Calculated properties

1. rhombohedral Ti3PtS8 (#166): TASK theoretical smallest direct gap 0.540 eV